When vacancy-mediated migration of Bi in ScAl in Pm-3m, #221 (Al sublattice, paired with V_Al, rich limits at the elemental references or the onset of spontaneous vacancy formation, other compounds not considered) is calculated with RPBE on r2SCAN geometries (remark: the same calculation in r2SCAN missed its lab check; the whole cell distorts, so it may depend on the cell's size; an upper bound; diffusion in real samples may be far faster), the Sc-rich activation energy for diffusion via equilibrium vacancies is 2.41 eV and the Al-rich activation energy for diffusion via equilibrium vacancies is 3.27 eV.

We ran HSE06 on r2SCAN+rVV10 geometries on a bilayer of GaSe-type Ga2SeTe (Se-Ga-Ga-Te from the bottom) on ZrSe2 in AbC AccA stacking (sites lettered from the bottom, anions in capitals, strained to a common lattice) (remark: not checked against measurements) and found that its calculated VBM–CBM gap is 0.71 eV.

We ran RPBE at r2SCAN's lattice on a N substitutional on O adjacent to a N substitutional on O in monoclinic zirconium dioxide (defect charge +1, O site with CN = 3, C1 point symmetry) and found that its nitrogen–nitrogen bond distance in the defect centre is 1.354 Å.

We ran DD-RSH-CAM on a Ce substitutional on W in WO3 (tungsten(VI) oxide) in P21/c, #14 (remark: less sure for a partly filled d or f shell; not checked against measurements) and found that its (0/2-) thermodynamic transition level above the valence band edge is 2.03 eV and its (0/2-) thermodynamic transition level below the conduction band edge is 1.83 eV.

We ran r2SCAN with half a core hole on an O atom (neighbours Ga at 1.90 Å (which has 3 O), In at 2.15 Å (6 O), In at 2.20 Å (5 O); 3.25 Å from the defect) at an O vacancy (charge 0; the missing O was bonded to 2 Ga and 1 Zn; nearest metals Ga at 1.6 Å, Ga at 1.7 Å, Zn at 2.7 Å, Ga at 3.4 Å and Zn at 3.5 Å) in amorphous In-Ga-Zn oxide (In:Ga:Zn = 2:3:1) (1 eV broadening, energy scale calibrated to ZnO's measured peak) (remark: such values missed their lab check; a learned potential made the glass) and found that its O K-edge absorption onset at a cross section of 0.25 Mb is 531.27 eV, its O K-edge XAS centroid (528–548 eV) is 538.36 eV, its O K-edge XAS peak position (1st of 3 peaks) is 533.3 eV, its energy of the 2nd of 3 maxima in the oxygen K-edge X-ray absorption spectrum is 536.5 eV and its photon energy at the 3rd of 3 O K-edge absorption maxima is 542.4 eV.

When the aqueous reaction Si(NH2)3(OSi(OH)3) + H2O → Si(OH)(NH2)3 + Si(OH)4 (undissociated molecules at 1 mol/L in pure water, no explicit solvent) is calculated with PBE0-D3(BJ)/SMD//B3LYP-D4 (remark: checked against only a few measurements), the G(products) − G(reactants) at 25 °C is 9.6 kJ/mol.

When Cu on the Si site at the coincidence interface between tetragonal WSi2(110) and Ti-terminated TiN(111) (0.71 nm² of interface per solute atom, surface cell ratio 4:9, relative rotation 0.2°, residual TiN strain 1.2% / 0.4%) is calculated with r2SCAN meta-GGA (remark: not checked against measurements; an idealized interface, with no sites tried inside the TiN; the conductor would break within itself first), the bulk-to-surface segregation energy (substitutional in WSi2 to the TiN fracture face, negative when the surface is preferred) is 0.59 eV.

When interstitial O near the interface of amorphous HfO2 on amorphous Al2O3 (5.8 Å into the amorphous HfO2 from interface 1, bonded to 3 Hf + 1 O at charge +2, bonded to 4 Hf at charge -2) is calculated with HSE06 hybrid DFT (remark: one site in one model; a metastable level; this method missed its lab check), the E(+2/+1) − EV, with EV of amorphous HfO2 is 1.28 eV, the conduction band minimum of amorphous HfO2 minus the (+2/+1) charge transition level is 4.28 eV, the E(+2/+1) − EV, with EV of amorphous Al2O3 is 1.45 eV and the conduction band minimum of amorphous Al2O3 minus the (+2/+1) charge transition level is 3.99 eV.

When the reaction Si-C + HBr → Si-Br + H-C of one molecule with one Si-C bond in amorphous SiOCN with 11 at.% H (Si40O40N18C10H14 model) (single representative site, bond length 1.88 Å, nearest neighbors 2 O, 1 N and 1 C for the attacked Si and 2 H and 2 Si for the leaving C, whose other bonds lie at 106°, 106° and 129° to the breaking bond) is calculated with r2SCAN+rVV10 (remark: the glass is a bond-switching model; rough, as the saddle's unstable mode wasn't resolved), the transition-state ΔZPE with respect to the free molecule and the bare glass is 0.02 eV.

We ran DD-r2SCAN on Sn on Hf's site next to Y on Hf's site in monoclinic HfO2 in P21/c (in its lowest form at each charge) (remark: not checked against measurements) and found that its lowest principal elastic dipole moment at charge -1 and EF = Ev (positive sign: defect expands the lattice) is 5.6 eV, its second-largest principal value of the elastic dipole tensor Pij at q = -1 with the Fermi level at the valence band edge (positive sign for expansion) is 9.0 eV and its highest elastic dipole principal value for the defect with charge -1, Fermi level at the top of the valence band (expansion positive) is 17.4 eV.

When atomic H adsorbed on Mo(321) precovered with 7.2 Cl per nm² (1.11 nm² cell) is calculated with rev-vdW-DF2, the smallest bond length between H of the adsorbate and Mo of the surface is 1.91 Å.

We ran ωB97M-V//r2SCAN+rVV10 with a CCSD(T) cluster correction on the reaction O-H* + SiCl4 → O-SiCl3* + HCl (first ligand exchange) on Ge(100)-(2×1) with 0.5 ML OH and 0.5 ML H, one of each per dimer, every OH on the same side of the dimer row (1.28 nm² supercell) (remark: r2SCAN+rVV10 missed its lab check on barriers) and found that its energy barrier from a local minimum to a saddle point, largest along the path is 0.32 eV, its energy of the transition state above the separated reactants is -0.14 eV, its back-reaction barrier (largest minimum-to-saddle climb) is 0.97 eV and its overall activation energy, largest rise from any state to a later one, with desorption included is 0.37 eV.

When the removal of one surface atom as IrF6(g) on Ir(100) + 20.4 F/nm² (adsorbed on the bare surface) (1.18 nm² supercell) is calculated with RPBE//r2SCAN+rVV10 (remark: not checked against measurements; a rebuilt layer, which a real surface needn't reach; an upper bound), the energy of removal at the most favourable site found, using surface ligands where any are needed is -0.35 eV.

We ran r2SCAN on rescaled RPBE geometries on interstitial Cl in Fe (iron) in Im-3m, #229 (ferromagnetic, another low-energy site, Cl coordinated by 5 Fe, 1.47 Å from the nearest ideal Fe lattice site) (remark: not checked against measurements; the small cell strains the interstitial, raising its energy; this functional tends to overestimate metals' moments) and found that its energy relative to RPBE's most stable site (Cl next to 6 Fe), without zero-point energy is 0.47 eV.

We ran r2SCAN meta-GGA on antipolar orthorhombic (Pbca) HfO2 with Y on 6.25% of the cation sites and compensating vacancies on 1.56% of the O sites (clamped to the polar phase's (111) plane at -3% biaxial strain, in its own lowest orientation, one quasi-random Hf30Y2O63 cell) (remark: not checked against measurements) and found that its energy relative to the polar orthorhombic Pca2_1 film is -13.8 meV per formula unit.

When an O atom (bonded to 3 Ga; 3.52 Å from the defect) at an O vacancy holding one H (charge -1; as H on metal; the missing O was bonded to 2 Ga and 1 Zn; nearest metals Ga at 1.3 Å, Ga at 1.7 Å, Zn at 2.1 Å, Ga at 3.0 Å and Ga at 3.5 Å) in In-Ga-Zn oxide (amorphous, 1:4:1 metal atomic ratio) is calculated with HSE06 on r2SCAN geometries (remark: such values missed their lab check; a learned potential made the glass; metals trap two of the electrons, and in HSE06 such forms are almost never as stable as charge +1), the C_Q(¹⁷O) is 6.40 MHz.

We ran r2SCAN on HSE06 geometries on a Hg substitutional on Si in 4H-silicon carbide (4H host, spin-1 center with charge 0 at the hexagonal silicon site, roughly Cs symmetric) (remark: such values missed their lab check; not corrected for spin contamination; values under 150 MHz may be the supercell's) and found that its axial ZFS DSS from the spin-spin interaction alone is 1820 MHz and its magnitude of the zero-field splitting parameter E (spin-spin contribution only) is 2 MHz.

When a Li substitutional on Ga adjacent to a Mn substitutional on Ga in GaN (gallium(III) nitride) (charge 0, spin 1, about Cs symmetry, nucleus: Mn with 4 N at 1.71 to 1.84 Å, part of the defect and with the most spin) is calculated with DD-PBE0 on HSE06 geometries (remark: not checked against measurements; the sign means little, as η is near 1), the ⁵⁵Mn quadrupole coupling constant CQ is 16.9 MHz.

We ran optB86b-vdW on r2SCAN geometries on a Nb substitutional on Ta in Ta5N6 in P63/mcm, #193 (most favorable crystallographically distinct site) (remark: not checked against measurements) and found that its dissolution energy of Nb with elemental bulk Nb and Ta as reference states is -0.07 eV.

We ran RPBE//rev-vdW-DF2 on H2 on Si-terminated Mo3Si(110) with 17.7 H atoms per nm² preadsorbed (supercell area of 1.35 nm²) (remark: the same calculation in rev-vdW-DF2 missed its lab check on clean surfaces; an adsorbed state may be short-lived; the search may have missed a lower arrangement of the layer) and found that its adsorption energy (negative values indicate binding) is -0.02 eV and its E_ads − E_ads(clean surface), positive if weaker is 0.14 eV.

When the band of the symmetric Si-H stretch of SiH3 bonded to Si (one mode per cell) at the reacting site after the step Si2H6(g) → SiH3* + SiH3* (at the two atoms of one dimer (bare Si and bare C)) on (2×1) Si(001) with H termination everywhere else (2.4 nm² surface cell) is calculated with r2SCAN+rVV10 (remark: the product may have lower forms), the harmonic frequency is 2188 1/cm, the Morse estimate of the anharmonic vibrational wave number is 2110 1/cm and the harmonic freq. (deuterated, H → D) is 1559 1/cm.

When interstitial Ni in alpha-Al2O3 in R-3c (charge +2, spin 1, about S6 symmetry, nucleus: Al with 6 O at 1.82 to 1.98 Å and 1 Ni at 2.24 Å, 2.24 Å from the atom with the most spin, mean of 2 alike) is calculated with PBEsol on HSE06 geometries (remark: the isotropic part lacks core polarization), the isotropic component of the aluminum-27 hyperfine interaction is -5.92 MHz and the ²⁷Al dipolar hyperfine coupling b (A∥ = a_iso + 2b) is 0.98 MHz.

We ran RPBE//rev-vdW-DF2 on the reaction Mo((CH3)3CN)2(N(CH3)2)2(g) + 2 SiH3Cl(g) → MoSi2(s) + 2 (CH3)3CNH2(g) + 2 CH3NCH2(g) + H2(g) + 2 HCl(g) (remark: this method missed its lab check, putting depositions too far uphill) and found that its electronic energy change of the reaction, ΔE is 0.27 eV, its reaction Gibbs energy at 200 °C with all gaseous species at partial pressures of 1 bar is -2.29 eV, its reaction Gibbs energy at 300 °C with all gaseous species at partial pressures of 1 bar is -2.81 eV and its reaction Gibbs energy at 400 °C with all gaseous species at partial pressures of 1 bar is -3.33 eV.

When the reaction Ru(cymene)(chd)* → Ru(cymene)* + chd* on Ru(10-15) precovered with 5.9 O per nm² (1.69 nm² cell, chd: 1,3-cyclohexadiene, cymene: p-cymene) is calculated with harmonic transition-state theory on optB88-vdW//rev-vdW-DF2 (remark: the same calculation in rev-vdW-DF2 missed its lab check on clean surfaces' barriers; the layer rearranges into a higher form than its reference, and a lower one may exist; an adsorbate's ring lies on the surface, and has nearly left its metal; an adsorbed state may be short-lived; it may split as it lands; the barrier may be far too high, as the path may not begin at the reactant's lowest pose; the search may have missed a lower arrangement of the layer; may be too fast, as any rise to the separated fragments isn't counted), the log10 of the forward rate constant in s⁻¹ at 200 °C is 7.5, the log10 of the forward rate constant in s⁻¹ at 300 °C is 8.6 and the log10 of the forward rate constant in s⁻¹ at 400 °C is 9.3.